DFT results

crystal & case & theory & remark & ε_∞ along a & high-frequency dielectric constant along b & cc component of the high-frequency dielectric tensor ε_∞ \\
\hline
rutile-type TiO2 & (100) film at -1% biaxial strain, space group Pnnm, the ideal rutile cell's axes & PBEsol on r2SCAN+rVV10 geometries & this method missed its lab check & 7.41 & 7.25 & 8.82 \\
Sr4Ti3O10 (Ruddlesden-Popper) & stress-free, space group Cmce, the ideal Ruddlesden-Popper cell's axes a ≤ b & PBEsol & the same calculation in PBEsol on the r2SCAN+rVV10 structure missed its lab check & 5.74 & 5.74 & 5.51 \\
perovskite (CaTiO3)_8 cell with 1 Ca missing and Ta occupying 2 of the Ti positions & lowest arrangement found, stress-free, space group P1, pseudocubic axes a ≤ b ≤ c & LDA & the same calculation in PBEsol on the r2SCAN+rVV10 structure missed its lab check & 5.97 & 5.88 & 5.88 \\
a (110) superlattice of rock-salt SrO and BaO & 1 and 1 cation planes in turn, stress-free, space group P4mm, pseudocubic axes a ≤ b & PBEsol & the same calculation in PBEsol on the r2SCAN+rVV10 structure missed its lab check & 4.13 & 4.13 & 4.10 \\
CdSnO3 perovskite & stress-free, space group Pnma, pseudocubic axes a ≤ b ≤ c & PBEsol & the same calculation in PBEsol on the r2SCAN+rVV10 structure missed its lab check; the gap is narrow, which makes responses unsure & 5.32 & 5.32 & 5.29 \\
rutile cell of 16 TiO2 formula units with substitution of 1 Sr for Ti and 2 F for O & lowest arrangement found, stress-free, space group P1, the ideal rutile cell's axes a ≤ b & PBEsol & the same calculation in PBEsol on the r2SCAN+rVV10 structure missed its lab check; the rutile cell can't hold a distortion that may lower it & 6.37 & 6.29 & 7.47 \\
SrTiO3 (perovskite, 8 f.u. cell, 4 Ba in place of Sr) & one quasi-random cell, (001) film at 0% biaxial strain, space group Cc, pseudocubic axes a ≤ b & LDA & the same calculation in PBEsol on the r2SCAN+rVV10 structure missed its lab check; for one orientation of the dopants & 6.36 & 6.36 & 6.36 \\
rutile-type TiO2 & (001) film strained 25% of the way to the lattice of RuO2, space group P42/mnm, the ideal rutile cell's axes a ≤ b & PBEsol on r2SCAN+rVV10 geometries & this method missed its lab check & 7.47 & 7.47 & 8.81 \\
anatase cell of 8 TiO2 units in which vanadium replaces 1 of the titanium atoms and nitrogen replaces 1 of the oxygen atoms & lowest arrangement found, stress-free, space group Cm, the ideal anatase cell's axes a ≤ b & PBEsol on r2SCAN+rVV10 geometries & this method missed its lab check & 7.18 & 7.00 & 6.59 \\
B1 MgO with 1 substitutional Be on the Mg sublattice per 16-formula-unit supercell & (001) film at -2% biaxial strain, space group Cm, pseudocubic axes a ≤ b & PBEsol & the same calculation in PBEsol on the r2SCAN+rVV10 structure missed its lab check & 3.15 & 3.15 & 3.22 \\
rutile-structured TiO2 with Ti-site Ge substitution (1 in 8 f.u.) & stress-free, space group C2/m, the ideal rutile cell's axes a ≤ b & LDA & the same calculation in PBEsol on the r2SCAN+rVV10 structure missed its lab check & 6.94 & 6.94 & 8.23 \\
Ti- and O-deficient SrTiO3 perovskite (1 V_Ti and 2 V_O in 4 formula units) & lowest arrangement found, stress-free, space group Cm, pseudocubic axes a ≤ b ≤ c & LDA & the same calculation in PBEsol on the r2SCAN+rVV10 structure missed its lab check & 4.52 & 4.68 & 4.69 \\
rutile TiO2/GeO2 (001) superlattice & 2 and 2 cation planes in turn, stress-free, space group P-421m, the ideal rutile cell's axes a ≤ b & LDA & the same calculation in PBEsol on the r2SCAN+rVV10 structure missed its lab check & 5.90 & 5.90 & 6.61 \\
CaTiO3 perovskite & (001) film clamped to the lattice of SrVO3, space group P21/m, pseudocubic axes a ≤ b & PBEsol on r2SCAN+rVV10 geometries & this method missed its lab check & 6.29 & 6.29 & 6.29 \\
perovskite (BaTiO3)_8 cell with 1 Ba missing and Ta occupying 2 of the Ti positions & lowest arrangement found, stress-free, space group Cm, pseudocubic axes a ≤ b ≤ c & PBEsol & the same calculation in PBEsol on the r2SCAN+rVV10 structure missed its lab check & 5.90 & 5.90 & 5.74 \\
rutile-type TiO2 & (110) film strained 50% of the way to the lattice of IrO2, space group Cmm2, the ideal rutile cell's axes a ≤ b & PBEsol on r2SCAN+rVV10 geometries & this method missed its lab check & 7.54 & 7.54 & 8.33 \\